HSE06 on r2SCAN geometries gives an In atom (with a share of the trapped electrons; neighbours O at 2.03, 2.17 and 2.17 Å; nearest metal In at 2.67 Å; 4.28 Å from the defect) at interstitial H (charge -1; as a hydroxyl; nearest metals Zn at 2.5 Å, Ga at 2.6 Å, Zn at 2.6 Å, Zn at 2.6 Å and In at 2.7 Å) in amorphous In-Ga-Zn oxide (In:Ga:Zn = 3:1:2) (remark: such values missed their lab check, which had only other elements; a learned potential made the glass; it may ionize in a larger cell; metals trap two of the electrons, and in HSE06 such forms are almost never as stable as charge +1; includes a lasting rearrangement of the glass) a ¹¹⁵In quadrupolar coupling constant C_Q of 443 MHz and an asymmetry ηQ of the quadrupole coupling tensor of 0.64. HSE06 (relaxed in HSE06) predicts that an interstitial O2 molecule in amorphous Ga2O3 (mean over sites beside voids) (remark: a learned potential made the glass; not checked against measurements, and a related check on crystals missed) has an effective Hubbard correlation energy U of the defect of -0.25 eV. r2SCAN-D4/SMD//B3LYP-D4 gives the aqueous cleavage of the Si-N bond of SiF3-NHSiH3 (a cluster model of silicon nitride) by water (helped by H2SO4) (3 further explicit waters, etchant at 1 mol/L, its parts already together, associative path) (remark: this method missed its lab check; rough, as its top isn't a saddle; ωB97M-V's Si-N barriers are far below those from measured etch rates) a largest free energy barrier at 25 °C measured from the reactants or any preceding minimum of 43.4 kJ mol⁻¹ and a log10 k (Eyring, per bond, k in s⁻¹, 25 °C, 1 M preassociated etchant) of 5.2. r2SCAN gives an O atom (bonded to 3 In; 3.20 Å from the defect) at an O vacancy (charge +2; the missing O was bonded to 2 In and 1 Ga; nearest metals In at 2.3 Å, Ga at 2.9 Å, In at 3.0 Å, Ga at 3.7 Å and Ga at 3.8 Å) in a-InGaZnO4 (remark: such values missed their lab check; a learned potential made the glass; the sign means little, as η is near 1) a C_Q(¹⁷O) of 4.33 MHz and an asymmetry ηQ of the quadrupole coupling tensor of 0.94. HSE06 predicts that a vacancy of Si next to interstitial Li in diamond cubic Si (Fd-3m) (net spin 2 μB at charge -1 and 1 μB at charge -2) (remark: the spin is unsure; such barriers missed their lab check, and real ones can be far lower) has a classical electron capture barrier at charge -1 from the configuration coordinate diagram of 0.00 eV, a Marcus barrier height for electron trapping at the defect with charge -1 of 0.00 eV and a nonradiative hole capture barrier in the Marcus approximation, charge state -2 before capture of 0.98 eV. scalar-relativistic CCSD(T) predicts that an isolated pair of neutral S and W atoms (lowest electronic state found, head-on collision, by centre-of-mass energy) (remark: not checked against measurements) has an apsis of the collision at 1000 eV of 0.580 Å. r2SCAN with HSE06 band edges predicts that an arsenic-for-silicon substitution in Si2ON2 (Cmc21) (remark: a charge may not be stable; the carriers may be the host's own; a further charge may be stable; this method missed its lab check) has a lowest value of q among the stable charge states of -4 e. HSE06 gives a titanium-for-lanthanum substitution in hexagonal La2O3 (P-3m1) (global-minimum configuration found for each charge state) (remark: not checked against measurements) a relaxation volume for q = +2, EF at the VBM of 2.1 Å3 and a V_rel (q = +2, EF = CBM) of 3.8 Å3. LDA predicts that wurtzite AlN with Ca on 2.08% of the cation sites and O on 2.08% of the anion sites (0 GPa, Al47CaN47O quasirandom supercell, single configuration) (remark: the same calculation in r2SCAN+rVV10 missed its lab check) has a basal-plane high-frequency permittivity ε∞,11, 3 ∥ c of 4.46 and a high-frequency dielectric constant parallel to the c axis of 4.68. rev-vdW-DF2//PBE0-D3(BJ) gives the gas-phase reaction cyclo[CH(CH(CH3)2)CH2CH2CH(CH3)CH2CH2] → cyclo[CH(CH3)CH2CH2CHCH2CH2] + CH3CHCH3 (remark: not checked against measurements) an enthalpy of reaction at 298 K of 326.4 kJ mol⁻¹. ωB97M-V without VV10//ωB97X-D3(BJ) predicts that gaseous Mg(CF3)2 (name: bis(trifluoromethyl)magnesium) has a permanent electric dipole moment of 0.07 D. HSE06 gives a Si atom (bonded to 4 O at 1.61 to 1.66 Å; 0.9 Å into the amorphous SiO2 from the interface) in a stack of amorphous La2O3 film on amorphous SiO2 (remark: one small model of the interface) a q_IAO(Si) in the ground state of 1.73 e. optB88-vdW//rev-vdW-DF2 predicts that the surface reaction CH3CH(CH3)NC(CH3)(O)NCH(CH3)CH3(ads) + O(ads) → CH3CH(CH3)NC(CH3)(O)NC(CH3)CH3(ads) + OH(ads) on Co(0001) (remark: not checked against measurements) has a ΔE of reaction with adsorbates at infinite separation of -0.01 eV. scalar-relativistic LDA gives a single gas-phase pair of neutral Si and K atoms (lowest state found, impact parameter b = 0, vs. Ecm) (remark: not checked against measurements) an apsis of the collision at 1000 eV of 0.4294 Å and an apsis of the collision at 3000 eV of 0.2669 Å. collision-limit rate theory on PW6B95-D3(BJ)//ωB97X-D3(BJ) predicts that the gas-phase ligand exchange CoCp2 + AlCl3 → CoCpCl + AlCpCl2 (remark: not checked against measurements; no saddle was found, and the real rate may be far lower; needs a change of spin, so may be far slower) has a log10 of an upper bound on the rate constant in cm³ molecule⁻¹ s⁻¹ (100 °C, quartet path, high-pressure limit) of -14.0, a log10 of an upper bound on the rate constant in cm³ molecule⁻¹ s⁻¹ (200 °C, quartet path, high-pressure limit) of -12.6, a log10 of an upper bound on the rate constant in cm³ molecule⁻¹ s⁻¹ (300 °C, quartet path, high-pressure limit) of -11.7 and a log10 of an upper bound on the rate constant in cm³ molecule⁻¹ s⁻¹ (400 °C, quartet path, high-pressure limit) of -11.1. HSE06 (partly with r2SCAN force constants) + T-matrix and Boltzmann transport gives a lanthanum-for-hafnium substitution in monoclinic HfO2 (P21/c) (defects of charge -1 at 1×10²⁰ cm⁻³, no scattering by free electrons or holes, mean over crystal directions) (remark: the same calculation in r2SCAN missed its lab check on dopants that give free carriers; the defect's scattering is probably a little low; the host's anharmonic force constants fit less well than usual) a κ_lat at 300 K with the defect modeled as a pure force-constant perturbation of 10.8 W/m·K. r2SCAN-D4//ωB97X-D3(BJ) gives gaseous AsH3 (name: arsine) an adiabatic IE of 9.72 eV. B2GP-PLYP-D3(BJ)//ωB97X-D3(BJ) gives the gas-phase dissociative electron attachment e⁻ + Hf(CF3)(OMe)3 → Hf(CF3)(OMe)2⁻ + OCH3 (remark: not checked against measurements) a minimum energy thermochemically required for the reaction at 0 K of 4.75 eV. r2SCAN gives a magnesium-for-lead substitution in antiferroelectric PbZrO3 (lattice site 4g, 4 bonds to O averaging 2.50 Å) (remark: this charge state isn't settled) a Bader charge on Mg for defect charge state q = 0 of 1.76 e and a Bader charge on Mg for defect charge state q = -2 of 1.75 e. r2SCAN gives W (Im-3m) (under [111] uniaxial compressive stress) a length of the most stretched W–W bond at 0% compressive strain of 2.743 Å, a length of the most stretched W–W bond at 0.8% compressive strain of 2.746 Å, a length of the most stretched W–W bond at 2% compressive strain of 2.751 Å, a length of the most stretched W–W bond at 4% compressive strain of 2.759 Å, a length of the most stretched W–W bond at 6% compressive strain of 2.769 Å and a length of the most stretched W–W bond at 8% compressive strain of 2.777 Å. scalar-relativistic CCSD(T) predicts that a single gas-phase pair of neutral Fe and Y atoms (lowest electronic state found, classical scattering, repulsive part of the potential, vs. center-of-mass energy) (remark: not checked against measurements; a point of its curve is missing; less sure, as one determinant describes the pair poorly) has a transport cross section at 100 eV of 3.58 Å² and a transport cross section at 300 eV of 2.33 Å². r2SCAN + T-matrix and Boltzmann transport gives a platinum-for-aluminum substitution in AlN (orientational average, Pt in an off-center position, net defect charge -3, free-carrier scattering omitted) (remark: this method missed its lab check on dopants that give free carriers; the defect's scattering is probably a little low; rough, as it's largely extrapolated to long waves) a κ_lat(300 K) at a defect concentration of 1×10²¹ cm⁻³ of 17.9 W/m·K. ωB97M-V//ωB97X-D3(BJ) gives TaHF3⁻(g) → TaHF2⁻(g) + F(g) (remark: not checked against measurements) a 0 K dissociation energy of 6.42 eV. transition-state theory on r2SCAN+rVV10 gives the reaction C4H11O3Si* + H* → C4H10 + H2O3Si* at a full inhibitor layer of butyltrihydroxysilane (bound by Si(nBu)(OH)3 + OH* → SiC4H11O3* + H2O; 3.6 per nm²) on amorphous Al2O3 with 7.2 OH per nm² (1.11 nm² cell) (remark: this method missed its lab check on layers' densities and losses; a higher saddle may lie on the way; one patch of a glass that a learned potential made; the slab has a lower form) an Arrhenius activation energy for the forward reaction (250 °C) of 1.86 eV, a log10(A/s⁻¹) for the forward reaction at 250 °C of 12.7, a log10(kf/s⁻¹) at 250 °C of -5.3 and a decadic logarithm of the reverse reaction rate constant, k in s⁻¹, at 250 °C of -10.9.